Simulation summary

t-zirconium oxide, +2.25% shear strain between [001] and [110] by MS1 (remark: doubtful) -> orientationally averaged effective hole mass (harmonic average) 1.520 mₑ